We ran GGA-PBE on YHf2Nb in No. 25 and found that its ΔEf is 0.2 eV per atom. When EuPbTi2O6 in No. 121 is calculated with MACE-MPA-0 (machine-learned potential) (remark: without LO-TO splitting), the ω_max(Γ) is 732 cm⁻¹. We ran PET-OMat-S+D3(BJ) (machine-learned potential) on YTaBr7Cl in No. 1 (+2.4% biaxial strain parallel to (100)) and found that its E(ε) − E(0) is 2.162 meV atom⁻¹ and its average in-plane normal stress (+ tensile, − compressive) is 0.406 GPa. When LaYO3 in No. 156 (+2.4% biaxial strain parallel to (0001)) is calculated with GGA-PBE (remark: without LO-TO splitting), the ω_max(Γ) is 481 cm⁻¹. We ran LDA on TlGaSeTe in No. 132 and found that its ΔEf is -0.4 eV per atom. When PdAgCuIn in No. 156 is calculated with PET-OMat-S (machine-learned potential), the volume is 17 Å³/atom. When CdSn2ZnO4 in P4mm (at 3 GPa) is calculated with rev-vdW-DF2, the lattice parameter a is 3.955 Å, the unit-cell parameter c is 15.49 Å, the crystal density is 6.569 g cm⁻³ and the average nearest-neighbor distance ⟨dNN⟩ is 2.163 Å. We ran MACE-MPA-0 (machine-learned potential) on TiTa in No. 141 and found that its ΔEf is 0.1 eV per atom.